First-principles data

B2GP-PLYP-D3(BJ)//ωB97X-D3(BJ) gives the gas-phase reaction e + Sn(SiCl₃)Cl₃ → Sn(SiCl₃)Cl₂ + Cl⁺ + 2e (remark: not checked against measurements) a thermochemical threshold at 0 K of 16.46 eV.
ωB97M-V//ωB97X-D3(BJ) predicts that the gas-phase DEA reaction MnBr(CO)₃ + e⁻ → Mn(CO)₃⁻ + Br (remark: not checked against measurements; the double hybrid and the other functionals disagree; a ground state's spin is unsure; spin-contaminated) has a thermochemical threshold at 0 K of 2.44 eV.
ωB97M-V//ωB97X-D3(BJ) predicts that the gas-phase dissociative electron attachment e⁻ + SiH3Ph → SiH2Ph + H⁻ (remark: not checked against measurements) has a thermochemical threshold at 0 K of 3.10 eV.
r²SCAN-D4//ωB97X-D3(BJ) predicts that the gas-phase dissociative electron attachment e⁻ + Mo(CF3)Cl5 → Mo(CF3)Cl4 + Cl⁻ (remark: not checked against measurements) has a thermochemical threshold at 0 K of -1.79 eV.
r²SCAN-D4//ωB97X-D3(BJ) predicts that the gas-phase dissociative ionization e⁻ + ScH2(OH) → ScH2 + OH⁺ + 2 e⁻ (remark: not checked against measurements) has a thermochemical threshold at 0 K of 18.49 eV.
ωB97M-V//ωB97X-D3(BJ) gives the gas-phase DEA reaction C₂F₅COF + e⁻ → CF₃CFCFO⁻ + F (parent molecule: pentafluoropropionyl fluoride) (remark: not checked against measurements) a thermochemical threshold at 0 K of 1.56 eV.
PBE0-D3(BJ)//ωB97X-D3(BJ) predicts that the gas-phase ion-pair formation e⁻ + CHBr → CBr⁺ + H⁻ + e⁻ (remark: not checked against measurements; a ground state's spin is unsure) has a thermochemical threshold at 0 K of 11.62 eV.
PBE0-D3(BJ)//ωB97X-D3(BJ) predicts that the gas-phase reaction e + TiH₂Cl → TiHCl + H⁺ + 2e (remark: not checked against measurements) has a thermochemical threshold at 0 K of 16.04 eV.